Simulation summary

Y5As2O10Cl in C2/m, #12 / r2SCAN / nearest neighbours (As–O) 1.76 Å / nearest neighbours (Y–O) 2.20 Å / nearest neighbours (As–Cl) 3.06 Å
V2RuIr in Cmcm / r2SCAN / nearest neighbours (V–V) 2.48 Å / nearest neighbours (V–Ir) 2.61 Å / nearest neighbours (V–Ru) 2.62 Å
NaInSnBr4 in P2_1/m, #11 / r2SCAN+rVV10 / nearest neighbours (Sn–Br) 2.71 Å / nearest neighbours (Na–Br) 2.74 Å / nearest neighbours (In–Br) 2.87 Å
La8As3Se4S in R-3m, #166 / r2SCAN+rVV10 / nearest neighbours (La–S) 2.99 Å / nearest neighbours (La–As) 3.01 Å / nearest neighbours (La–Se) 3.08 Å
TlCd(NO2)3 in R3, #146 / r2SCAN / nearest neighbours (N–O) 1.24 Å / nearest neighbours (Cd–O) 2.43 Å / nearest neighbours (Tl–O) 2.97 Å
TlOsH2Br8 in C2/m, #12 / r2SCAN+rVV10 / nearest neighbours (H–Br) 1.46 Å / nearest neighbours (Os–Br) 2.46 Å / nearest neighbours (Tl–Br) 3.19 Å
NiAu8 in I4/mmm, #139 / r2SCAN / nearest neighbours (Ni–Au) 2.80 Å / nearest neighbours (Au–Au) 2.81 Å
Ta9O21(PO4) in I-4, #82 / r2SCAN / nearest neighbours (P–O) 1.54 Å / nearest neighbours (Ta–O) 1.81 Å
Na2Cd2F7 in Cmmm, #65 / r2SCAN / nearest neighbours (Cd–F) 2.16 Å / nearest neighbours (Na–F) 2.21 Å
Sr2LaTaO6 in C2/m / r2SCAN / nearest neighbours (Ta–O) 2.00 Å / nearest neighbours (La–O) 2.37 Å / nearest neighbours (Sr–O) 2.51 Å
Ag5Te2Se in C2/c / r2SCAN+rVV10 / nearest neighbours (Ag–Se) 2.55 Å / nearest neighbours (Ag–Te) 2.73 Å
Nb4RuIr3 in Pmmm, #47 / r2SCAN / nearest neighbours (Nb–Ir) 2.78 Å / nearest neighbours (Nb–Ru) 2.78 Å
TaAlGe in Fdd2 / r2SCAN / nearest neighbours (Al–Ge) 2.65 Å / nearest neighbours (Ta–Ge) 2.66 Å
K2CdMnBr6 in P2_1/c, #14 / r2SCAN+U+rVV10 / nearest neighbours (Mn–Br) 2.68 Å / nearest neighbours (Cd–Br) 2.76 Å / nearest neighbours (K–Br) 3.24 Å
Sc4Zr2Sn3C3 in C2/c, #15 / r2SCAN / nearest neighbours (Zr–C) 2.26 Å / nearest neighbours (Sc–C) 2.31 Å / nearest neighbours (Sc–Sn) 3.13 Å
Y3Fe2Ge7 in Cmmm, #65 / r2SCAN / nearest neighbours (Fe–Ge) 2.31 Å / nearest neighbours (Y–Ge) 2.97 Å